Computed values

| Formula | System | Theory | Remark | Bond dissociation energy at 0 K [eV] |
|---|---|---|---|---|
| dissociation of gaseous Te(CF3) into Te and CF3 | - | CCSD(T)//ωB97X-D3(BJ) | not checked against measurements | 2.11 |
| the gas-phase dissociation ZnCl(hmds) → Zn(hmds) + Cl | hmds: bis(trimethylsilyl)amido | ωB97M-V//ωB97X-D3(BJ) | not checked against measurements | 4.65 |
| gas-phase dissociation SnMe3(NHtBu) → SnMe3 + NHtBu | - | PBE0-D3(BJ)//ωB97X-D3(BJ) | not checked against measurements | 2.92 |
| gas-phase dissociation ScCl3(OMe2) → ScCl2(OMe2) + Cl | - | B2GP-PLYP-D3(BJ)//ωB97X-D3(BJ) | not checked against measurements | 5.31 |
| reaction ZrCl4(AsH3)(g) → ZrCl3(AsH3)(g) + Cl(g) | - | ωB97M-V//ωB97X-D3(BJ) | not checked against measurements | 4.70 |
| the gas-phase dissociation TaClBr2 → TaBr2 + Cl | - | ωB97M-V//ωB97X-D3(BJ) | not checked against measurements; a ground state's spin is unsure | 4.81 |
| reaction CuCl(CO)(g) → Cu(CO)(g) + Cl(g) | - | r2SCAN-D4//ωB97X-D3(BJ) | not checked against measurements | 5.08 |
| gas-phase dissociation n-C5H12 → CH3CH2CHCH2CH3 + H | parent molecule: pentane | ωB97M-V//ωB97X-D3(BJ) | not checked against measurements | 4.16 |
| gas-phase dissociation ZnMe(NC4H8) → ZnMe + NC4H8 | ligand: pyrrolidino | r2SCAN-D4//ωB97X-D3(BJ) | not checked against measurements | 2.69 |
| gas-phase dissociation MoO2Me → MoO2 + CH3 | - | r2SCAN-D4//ωB97X-D3(BJ) | not checked against measurements | 2.90 |
| gas-phase dissociation GaMe3(PMe3) → GaMe3 + PMe3 | - | ωB97M-V//ωB97X-D3(BJ) | not checked against measurements | 0.71 |
| gas-phase dissociation SiF3(NHtBu) → SiF2(NHtBu) + F | - | B2GP-PLYP-D3(BJ)//ωB97X-D3(BJ) | not checked against measurements | 6.97 |